scalar-relativistic MP2 gives a neutral La atom interacting with a neutral Tl atom in vacuum (lowest-energy electronic solution found, vs. two non-interacting atoms) (remark: not checked against measurements; less sure, as one determinant describes the pair poorly) a pair potential V(r) at r = 0.7 Å of 1552.6 eV. scalar-relativistic ωB97M-V predicts that a neutral Co atom interacting with a neutral Rh atom in vacuum (lowest-energy electronic solution found, vs. two non-interacting atoms) (remark: not checked against measurements) has a pair potential V(r) at r = 0.3 Å of 7800.8 eV, a pair potential V(r) at r = 0.35 Å of 5239.4 eV, a pair potential V(r) at r = 0.4 Å of 3634.5 eV, a pair potential V(r) at r = 0.45 Å of 2596.3 eV, a pair potential V(r) at r = 0.5 Å of 1907.3 eV and a pair potential V(r) at r = 0.6 Å of 1016.5 eV. scalar-relativistic CCSD(T) gives an isolated neutral Be–Be atom pair (lowest-energy electronic solution found, vs. two non-interacting atoms) (remark: not checked against measurements) a pair potential V(r) at r = 2 Å of 0.344 eV and a pair potential V(r) at r = 2.2 Å of 0.106 eV. scalar-relativistic ωB97M-V predicts that a neutral Be atom interacting with a neutral La atom in vacuum (lowest-energy electronic solution found, vs. two non-interacting atoms) (remark: not checked against measurements) has a pair potential V(r) at r = 0.4 Å of 903.2 eV, a pair potential V(r) at r = 0.45 Å of 672.1 eV, a pair potential V(r) at r = 0.5 Å of 507.3 eV, a pair potential V(r) at r = 0.6 Å of 296.8 eV, a pair potential V(r) at r = 0.7 Å of 181.5 eV and a pair potential V(r) at r = 0.8 Å of 116.9 eV.